First-principles data

underdense amorphous InGaZnO4 of density 5.24 g/cm³, O atom (bonded to 3 In and 1 Zn; 2.84 Å from the defect) at interstitial H (charge -1; as H on metal; nearest metals In at 1.8 Å, In at 2.8 Å, Ga at 3.0 Å, Zn at 3.2 Å and In at 3.3 Å)
functional: r2SCAN
remark: not checked against measurements; a learned potential made the glass; usually not the lowest form at this charge; includes a lasting rearrangement of the glass; without the cell's charged background, about 0.2 eV higher per unit of positive charge; with the core hole its sign may differ
initial-state O 1s binding-energy shift (relative to its element's mean in the defect-free film): -0.15 eV
initial-state O 1s binding-energy shift (relative to the same atom without the defect): -0.38 eV

sapphire (aluminum(III) oxide), interstitial Zn (Zn_i) diffusion, path: the lowest for long-range travel, charge +2
functional: HSE06
remark: a rival form or path lies close; not checked against measurements
migration volume (positive if pressure raises the barrier): 9.3 Å³
slope of the migration barrier with tensile biaxial strain in the (001) plane: 18 meV/%
slope of the migration barrier with tensile strain under uniaxial stress along [100] (minimum over orientations): -18 meV/%
slope of the migration barrier with tensile strain under uniaxial stress along [100] (maximum over orientations): 27 meV/%

single W adatom on the Cu(111) surface whose outermost layer is one-quarter In
functional: transition-state theory on RPBE with r2SCAN+rVV10's prefactor
remark: not checked against measurements; the adatom is metastable, as it's lower once it enters or rearranges the surface; functionals disagree on its spin; the added element's arrangement is assumed
rate per path of hopping in the easiest direction (25 °C): 160 s⁻¹
rate per path of hopping in the easiest direction (100 °C): 17000 s⁻¹
rate per path of hopping in the easiest direction (250 °C): 3.4e+06 s⁻¹
rate per path of hopping in the easiest direction (400 °C): 6.5e+07 s⁻¹

amorphous In-Ga-Zn-O (In:Ga:Zn = 1:1:2), O atom (bonded to 1 Ga and 3 Zn; to 2 In and 2 Zn without the defect; 3.76 Å from the defect) at interstitial H (charge -1; as a hydroxyl; nearest metals In at 2.5 Å, In at 2.6 Å, In at 2.8 Å, Zn at 2.8 Å and Ga at 3.0 Å)
functional: LAK on r2SCAN geometries
remark: such values missed their lab check; a learned potential made the glass; metals trap two of the electrons, and in HSE06 such forms are almost never as stable as charge +1; includes a lasting rearrangement of the glass
quadrupole coupling C_Q of ¹⁷O: -2.57 MHz